Task: estimate the LAK result for SnTiMoSe6 (Cm) (remark: doubtful).
Answer: N(E) within ~0.2 eV of EF 0.418 states/eV per atom

Q: What does DFT (PBEsol) give for Ti2GeO6 (C222)?
A: The minimum optical phonon frequency ω_min at the Γ point (imaginary modes negative) is -35.94 1/cm, the one-third of the trace of the high-frequency dielectric tensor is 3.234 and the directionally averaged long-wavelength refractive index is 1.798.

Q: What does GW (G₀W₀@PBEsol) give for SrCaPI (Pmm2) (P = 3 GPa)?
A: The computed smallest direct gap is 2.150 eV.

Q: What does DFT (r2SCAN) give for ordered Ge0.75Si0.25 (P3m1)?
A: The cell volume per atom is 22.0 Å³/atom.

Q: What does DFT (PBEsol) give for ordered In0.75Ga0.25P0.25As0.75 (Pmm2) (+1.5% [100] uniaxial strain)?
A: The lattice parameter a is 4.253 Å, the b lattice parameter is 4.187 Å, the c lattice constant is 11.80 Å, the density ρ is 5.293 g/cm3, the average distance from each atom to its closest neighbor is 2.549 Å and the min. Ga–1NN distance is 2.491 Å.

Q: What does DFT (PBE) give for ordered Hf0.75Zr0.25N (Cmmm)?
A: The lattice parameter a is 6.438 Å, the b lattice parameter is 9.103 Å, the c lattice constant is 3.216 Å, the density ρ is 12.03 g/cm3, the average distance from each atom to its closest neighbor is 2.259 Å and the min. N–1NN distance is 2.242 Å.

Task: estimate the MACE-MPA-0 (machine-learned potential) result for Li5TaS5 (C2/m) (remark: without LO-TO splitting).
Answer: highest-frequency Γ mode without LO–TO splitting 382 1/cm

Task: estimate the PET-OMat-S (machine-learned potential) result for La4Mn3FeSi4 (Pmm2).
Answer: Hill-averaged shear modulus GH 29.00 GPa, Hill-averaged Young's modulus 59.74 GPa, VRH Poisson's ratio 0.030, longitudinal acoustic velocity (polycrystalline average) 3.182 km/s, transverse wave speed cT in a polycrystalline solid 2.215 km/s and Debye temperature from elastic constants 260.6 K

Q: What does rev-vdW-DF2 give for TaWSSe3 (P3m1)?
A: The cell volume per atom is 20.7 Å³/atom.

Q: What does DFT (PBEsol) give for HfNb3N4 (Pmm2) (under biaxial strain of -0.75% in the (010) plane)?
A: The lattice parameter a is 2.969 Å, the b lattice parameter is 5.506 Å, the c lattice constant is 5.149 Å, the density ρ is 10.13 g/cm3, the average distance from each atom to its closest neighbor is 2.188 Å and the min. N–1NN distance is 2.175 Å.

Task: estimate the DFT (PBE) result for Li2SrTaNbS7 (Cmmm).
Answer: cell volume per atom 20.6 Å³/atom

Q: What does rev-vdW-DF2 give for iron monotelluride (Cmme) (under biaxial strain of +1.2% in the (001) plane)?
A: The magnetic moment per atom is 0.00 Bohr magnetons per atom.

Task: estimate the revPBE+D3(BJ) result for ordered Hg0.8Zn0.2Se0.2Te0.8 (R3m).
Answer: cell volume per atom 32.6 Å³/atom

Q: What does DFT (PBE) give for Lu2ScMg9 (P-3m1)?
A: The cell volume per atom is 24.0 Å³/atom.

Q: What does DFT (PBE) give for Cs2ScInBr6 (Fm-3m)?
A: The formation energy from the elements is -1.69 eV atom⁻¹.

Q: What does DFT (PBE) give for FeIrMn2 (Fm-3m) (-0.5% [001] uniaxial strain)?
A: The density ρ is 11.68 g/cm3, the average distance from each atom to its closest neighbor is 2.547 Å, the min. Mn–1NN distance is 2.547 Å, the distance from manganese to the furthest atom in its first coordination sphere is 2.547 Å and the avg. transverse strain εT is 0.218 %.